Within r²SCAN+rVV10, orthorhombic Cd1 F5 In1 O1 Zn1 (space group Pna21) is found to have a DOS effective mass of electrons m_de of 0.38 m₀, a m*_DOS,h of 22.08 m₀, a minimum energy separation to the next conduction band for states near the CBM of 0.76 eV, an effective electron mass m_n* in the direction of lowest mass of 0.38 m₀, a heaviest principal electron mass of 0.40 m₀ and an energy separation between the CBM and the opposite-spin conduction band edge of 0.00 eV.
Within r²SCAN+rVV10, without spin-orbit coupling, at 300 K, ScSnSe3 (space group P-31m) is found to have a DOS effective mass of electrons m_de of 1.22 m₀ and a m*_DOS,h of 3.30 m₀.
Within a calculation of effective masses (r²SCAN on HSE06's structure, without spin-orbit coupling), orthorhombic F2 O8 Ta3 Tl1 (space group Cmmm) is found to have a DOS effective mass of electrons m_de of 0.28 m₀, a m*_DOS,h of 5.75 m₀, an average hole effective mass of 3.03 m₀, a minimum energy separation to the next conduction band for states near the CBM of 1.50 eV, an effective electron mass m_n* in the direction of lowest mass of 0.15 m₀ and a heaviest principal electron mass of 0.42 m₀.
orthorhombic Hf1 S4 Sn2 (space group Pnma) was studied in r²SCAN+rVV10, without spin-orbit coupling, at 300 K, where its DOS effective mass of electrons m_de equals 2.59 m₀ and its m*_DOS,h equals 1.66 m₀.
Within r²SCAN, without spin-orbit coupling, at 300 K, orthorhombic magnesium selenate (space group Cmcm) is found to have a DOS effective mass of electrons m_de of 0.52 m₀ and a m*_DOS,h of 3.11 m₀.
Within a calculation of effective masses (r²SCAN on HSE06's structure, without spin-orbit coupling), Ti3SnO8 (space group P-4m2) is found to have a DOS effective mass of electrons m_de of 1.72 m₀, a m*_DOS,h of 7.16 m₀, an average hole effective mass of 3.56 m₀, a minimum energy separation to the next conduction band for states near the CBM of 0.30 eV, an effective electron mass m_n* in the direction of lowest mass of 0.53 m₀ and an energy separation between the CBM and the opposite-spin conduction band edge of 0.00 eV.
Ca3In2Si3O12 (space group Ia-3d) was studied in r²SCAN, where its DOS effective mass of electrons m_de equals 0.44 m₀, its m*_DOS,h equals 24.37 m₀, its minimum energy separation to the next conduction band for states near the CBM equals 1.33 eV, its effective electron mass m_n* in the direction of lowest mass equals 0.44 m₀, its heaviest principal electron mass equals 0.44 m₀ and its energy separation between the CBM and the opposite-spin conduction band edge equals 0.00 eV.
Within a calculation of effective masses (r²SCAN on HSE06's structure, without spin-orbit coupling), orthorhombic Ga1 Li1 O3 Zn1 (space group C222) is found to have a DOS effective mass of electrons m_de of 0.33 m₀, a m*_DOS,h of 2.68 m₀, an average hole effective mass of 2.36 m₀, a minimum energy separation to the next conduction band for states near the CBM of 3.42 eV, an effective electron mass m_n* in the direction of lowest mass of 0.33 m₀ and a heaviest principal electron mass of 0.36 m₀.
Within r²SCAN, Ca4HfN4 (space group P-1) is found to have a DOS effective mass of electrons m_de of 0.44 m₀, a m*_DOS,h of 3.11 m₀, a minimum energy separation to the next conduction band for states near the CBM of 0.74 eV, an effective electron mass m_n* in the direction of lowest mass of 0.38 m₀, a heaviest principal electron mass of 0.58 m₀ and an energy separation between the CBM and the opposite-spin conduction band edge of 0.00 eV.
Within r²SCAN+rVV10, olivine-type Ca2GeS4 is found to have a DOS effective mass of electrons m_de of 2.21 m₀, a m*_DOS,h of 4.74 m₀, a minimum energy separation to the next conduction band for states near the CBM of 0.00 eV, an effective electron mass m_n* in the direction of lowest mass of 0.69 m₀, a heaviest principal electron mass of 5.42 m₀ and an energy separation between the CBM and the opposite-spin conduction band edge of 0.00 eV.
Within a calculation of effective masses (r²SCAN on HSE06's structure, without spin-orbit coupling), Ga2(SeO4)3 (space group R-3) is found to have a DOS effective mass of electrons m_de of 0.51 m₀, a m*_DOS,h of 18.43 m₀, an average hole effective mass of 12.60 m₀, a minimum energy separation to the next conduction band for states near the CBM of 1.80 eV, an effective electron mass m_n* in the direction of lowest mass of 0.51 m₀ and a heaviest principal electron mass of 0.52 m₀.
trigonal Pt1 Se6 Zr2 (space group P-31m) was studied in r²SCAN+rVV10, without spin-orbit coupling, at 300 K, where its DOS effective mass of electrons m_de equals 6.52 m₀ and its m*_DOS,h equals 1.55 m₀.
rhombohedral Mg4 S1 Se3 (space group R3m) was studied in r²SCAN+rVV10, without spin-orbit coupling, at 300 K, where its DOS effective mass of electrons m_de equals 1.56 m₀ and its m*_DOS,h equals 2.97 m₀.
Within r²SCAN+rVV10, orthorhombic As2 Br2 Cd3 Hg1 (space group Pmma) is found to have a DOS effective mass of electrons m_de of 0.17 m₀, a m*_DOS,h of 1.62 m₀, a minimum energy separation to the next conduction band for states near the CBM of 0.98 eV, an effective electron mass m_n* in the direction of lowest mass of 0.12 m₀, a heaviest principal electron mass of 0.26 m₀ and an energy separation between the CBM and the opposite-spin conduction band edge of 0.00 eV.
Within r²SCAN, Ba4SrO5 (space group I4/m) is found to have a DOS effective mass of electrons m_de of 1.10 m₀, a m*_DOS,h of 2.43 m₀, a minimum energy separation to the next conduction band for states near the CBM of 0.61 eV, an effective electron mass m_n* in the direction of lowest mass of 0.51 m₀, a heaviest principal electron mass of 0.57 m₀ and an energy separation between the CBM and the opposite-spin conduction band edge of 0.00 eV.
AlHTe (space group Pbca) was studied in a calculation of effective masses (r²SCAN on HSE06+D3's structure, without spin-orbit coupling), where its DOS effective mass of electrons m_de equals 0.74 m₀, its m*_DOS,h equals 2.23 m₀, its average hole effective mass equals 1.01 m₀, its minimum energy separation to the next conduction band for states near the CBM equals 0.00 eV, its effective electron mass m_n* in the direction of lowest mass equals 0.21 m₀ and its heaviest principal electron mass equals 1.06 m₀.
wurtz-stannite Ag2CdGeS4 was studied in r²SCAN, where its DOS effective mass of electrons m_de equals 0.17 m₀, its m*_DOS,h equals 1.28 m₀, its minimum energy separation to the next conduction band for states near the CBM equals 1.11 eV, its effective electron mass m_n* in the direction of lowest mass equals 0.18 m₀, its heaviest principal electron mass equals 0.19 m₀ and its energy separation between the CBM and the opposite-spin conduction band edge equals 0.00 eV.
Within r²SCAN+rVV10, cubic Ba3 O5 S2 Sn2 (space group I213) is found to have a DOS effective mass of electrons m_de of 0.39 m₀, a m*_DOS,h of 8.39 m₀, a minimum energy separation to the next conduction band for states near the CBM of 1.85 eV, an effective electron mass m_n* in the direction of lowest mass of 0.41 m₀, a heaviest principal electron mass of 0.41 m₀ and an energy separation between the CBM and the opposite-spin conduction band edge of 0.00 eV.
Within r²SCAN+rVV10, monoclinic F5 In1 O1 Zn2 (space group P21) is found to have a DOS effective mass of electrons m_de of 0.38 m₀, a m*_DOS,h of 6.65 m₀, a minimum energy separation to the next conduction band for states near the CBM of 2.04 eV, an effective electron mass m_n* in the direction of lowest mass of 0.37 m₀, a heaviest principal electron mass of 0.41 m₀ and an energy separation between the CBM and the opposite-spin conduction band edge of 0.00 eV.
monoclinic Bi1 Hf1 O4 S1 Sb1 (space group P21/c) was studied in r²SCAN+rVV10, where its DOS effective mass of electrons m_de equals 0.35 m₀, its m*_DOS,h equals 3.74 m₀, its minimum energy separation to the next conduction band for states near the CBM equals 0.25 eV, its effective electron mass m_n* in the direction of lowest mass equals 0.25 m₀, its heaviest principal electron mass equals 0.87 m₀ and its energy separation between the CBM and the opposite-spin conduction band edge equals 0.00 eV.
Within r²SCAN, Zn2SnSiN4 (space group Pc) is found to have a DOS effective mass of electrons m_de of 0.22 m₀, a m*_DOS,h of 1.14 m₀, a minimum energy separation to the next conduction band for states near the CBM of 2.20 eV, an effective electron mass m_n* in the direction of lowest mass of 0.22 m₀, a heaviest principal electron mass of 0.24 m₀ and an energy separation between the CBM and the opposite-spin conduction band edge of 0.00 eV.
Ti3GeO8 (space group P-4m2) was studied in a calculation of effective masses (r²SCAN on HSE06's structure, without spin-orbit coupling), where its DOS effective mass of electrons m_de equals 1.71 m₀, its m*_DOS,h equals 2.28 m₀, its average hole effective mass equals 2.19 m₀, its minimum energy separation to the next conduction band for states near the CBM equals 0.20 eV, its effective electron mass m_n* in the direction of lowest mass equals 0.53 m₀ and its energy separation between the CBM and the opposite-spin conduction band edge equals 0.00 eV.
Within r²SCAN, Ag2ZnSiO4 (space group P21/c) is found to have a DOS effective mass of electrons m_de of 0.44 m₀, a m*_DOS,h of 5.25 m₀, a minimum energy separation to the next conduction band for states near the CBM of 1.15 eV, an effective electron mass m_n* in the direction of lowest mass of 0.32 m₀, a heaviest principal electron mass of 0.58 m₀ and an energy separation between the CBM and the opposite-spin conduction band edge of 0.00 eV.
Within r²SCAN, monoclinic As1 Ba1 Ca2 Cd5 Mg1 P5 (space group Cm) is found to have a DOS effective mass of electrons m_de of 0.14 m₀, a m*_DOS,h of 0.77 m₀, a minimum energy separation to the next conduction band for states near the CBM of 0.24 eV, an effective electron mass m_n* in the direction of lowest mass of 0.14 m₀, a heaviest principal electron mass of 0.17 m₀ and an energy separation between the CBM and the opposite-spin conduction band edge of 0.00 eV.
monoclinic diindium triselenide (space group Cm) was studied in r²SCAN, without spin-orbit coupling, at 300 K, where its DOS effective mass of electrons m_de equals 0.50 m₀ and its m*_DOS,h equals 2.91 m₀.
orthorhombic Cr1 La1 S3 (space group Pnma) was studied in r²SCAN, where its DOS effective mass of electrons m_de equals 1.46 m₀, its m*_DOS,h equals 1.82 m₀, its minimum energy separation to the next conduction band for states near the CBM equals 0.41 eV, its effective electron mass m_n* in the direction of lowest mass equals 0.62 m₀, its heaviest principal electron mass equals 32.5 m₀ and its energy separation between the CBM and the opposite-spin conduction band edge equals 0.00 eV.
Within r²SCAN, without spin-orbit coupling, at 300 K, orthorhombic thallium(I) tungstate (space group Pnma) is found to have a DOS effective mass of electrons m_de of 1.94 m₀ and a m*_DOS,h of 5.58 m₀.
Within a calculation of effective masses (r²SCAN on HSE06's structure, without spin-orbit coupling), LiGaO2 (space group Cm) is found to have a DOS effective mass of electrons m_de of 0.61 m₀, a m*_DOS,h of 2.32 m₀, an average hole effective mass of 2.52 m₀, a minimum energy separation to the next conduction band for states near the CBM of 0.40 eV, an effective electron mass m_n* in the direction of lowest mass of 0.37 m₀ and a heaviest principal electron mass of 26.05 m₀.
Within r²SCAN+rVV10, without spin-orbit coupling, at 300 K, rhombohedral As3 Co4 Sb9 (space group R3) is found to have a DOS effective mass of electrons m_de of 2.28 m₀ and a m*_DOS,h of 0.10 m₀.
Within r²SCAN, monoclinic Ge4 S7 Se1 Sn4 (space group P21) is found to have a DOS effective mass of electrons m_de of 0.64 m₀, a m*_DOS,h of 0.91 m₀, a minimum energy separation to the next conduction band for states near the CBM of 0.01 eV, an effective electron mass m_n* in the direction of lowest mass of 0.12 m₀, a heaviest principal electron mass of 0.99 m₀ and an interband spacing to the next-higher band at the electron band edge of 0.36 eV.
Within r²SCAN+rVV10, without spin-orbit coupling, at 300 K, orthorhombic Ba2 Ga2 Ge1 N8 P2 (space group Pmn21) is found to have a DOS effective mass of electrons m_de of 0.44 m₀ and a m*_DOS,h of 3.55 m₀.
rhombohedral Mg1 O6 Sr2 Te1 (space group R-3) was studied in r²SCAN, where its DOS effective mass of electrons m_de equals 0.45 m₀, its m*_DOS,h equals 7.49 m₀, its minimum energy separation to the next conduction band for states near the CBM equals 2.97 eV, its effective electron mass m_n* in the direction of lowest mass equals 0.43 m₀, its heaviest principal electron mass equals 0.48 m₀ and its energy separation between the CBM and the opposite-spin conduction band edge equals 0.00 eV.